a shorted capacitor of tetragonal (P4mm) BaTiO3 (001) between RuO2-ended SrRuO3(001) electrodes, 17 cation planes thick, ending in BaO, cubic perovskite SrRuO3 strained to fit the film, abrupt single-domain model, with Sr in place of all the outermost cations at its top interface, polarized toward the top interface; r²SCAN+rVV10 (remark: not checked against measurements; sensitive to spin); D (mid-film) 20.4 μC/cm2
(001)-oriented polar orthorhombic ZrO₂ film (space group Pca2_1) between two short-circuited CoAl(110) electrodes, 8 cation planes thick, CsCl-type CoAl strained to fit the film, abrupt single-domain model, polarization counted from cubic fluorite; r²SCAN+rVV10 (remark: not checked against measurements; the electrode is strained by up to 6.5%; sensitive to spin); D (mid-film) 67.5 μC/cm2
ferroelectric t-KNbO₃(001) (P4mm) between (001)-oriented platinum plates with no voltage across them, 17 cation planes thick, ending in NbO2, fcc Pt strained to fit the film, abrupt single-domain model; r²SCAN+rVV10 (remark: not checked against measurements; sensitive to the k-mesh; carriers spilled into the film in r2SCAN+rVV10, so barriers and fields reflect a pinned band edge, not the interface); D (mid-film) 29.4 μC/cm2